Computed values

With DFT (r2SCAN), we obtain for orthorhombic Sc2Pd2Si3 (Cmcm) a shortest Si–Si bond length of 2.29 Å, a dNN(Pd–Si) of 2.39 Å and a dNN(Sc–Si) of 2.80 Å.

Calculations on orthorhombic CaPtIn2 (Cmcm) with DFT (r2SCAN) yield a dNN(Pt–In) of 2.77 Å and a dNN(Ca–Pt) of 2.97 Å.

Calculations on trigonal BaMgHgBi2 (P3m1) with r²SCAN+rVV10 yield a dNN(Hg–Bi) of 2.95 Å, a dNN(Mg–Bi) of 2.97 Å and a dNN(Ba–Bi) of 3.54 Å.

Calculations on tetragonal YSc4Ni5 (P4/mmm) with DFT (r2SCAN) yield a dNN(Sc–Ni) of 2.67 Å and a dNN(Y–Ni) of 2.95 Å.

With DFT (r2SCAN), we obtain for Hf9Mo4Si (P63/mmc) a dNN(Hf–Si) of 2.70 Å, a shortest Mo–Mo bond length of 2.71 Å and a dNN(Hf–Mo) of 2.87 Å.

Calculations on orthorhombic La2CuAu (Amm2) with DFT (r2SCAN) yield a dNN(Cu–Au) of 2.93 Å, a dNN(La–Au) of 3.13 Å and a dNN(La–Cu) of 3.13 Å.

With DFT (r2SCAN), we obtain for orthorhombic TiNb2Sn (Ama2) a shortest Nb–Nb bond length of 2.62 Å, a dNN(Ti–Nb) of 2.62 Å and a dNN(Ti–Sn) of 2.93 Å.

With DFT (r2SCAN), we obtain for tetragonal CrPt5As (P4/mmm) a dNN(Pt–As) of 2.53 Å and a dNN(Cr–Pt) of 2.78 Å.

Calculations on tetragonal Nb4FeSi (I422) with DFT (r2SCAN) yield a dNN(Fe–Si) of 2.54 Å and a dNN(Nb–Si) of 2.64 Å.

With DFT (r2SCAN), we obtain for Ca2Rh2In (P4/mbm) a shortest Rh–Rh bond length of 2.57 Å, a dNN(Rh–In) of 2.71 Å and a dNN(Ca–Rh) of 2.95 Å.

Calculations on SrAg2PbBr6 (R-3) with r²SCAN+rVV10 yield a dNN(Ag–Br) of 2.85 Å, a dNN(Pb–Br) of 3.01 Å and a dNN(Sr–Br) of 3.03 Å.

Calculations on rhombohedral Li8GdO6 (R-3) with DFT (r2SCAN) yield a dNN(Li–O) of 1.88 Å and a dNN(Gd–O) of 2.26 Å.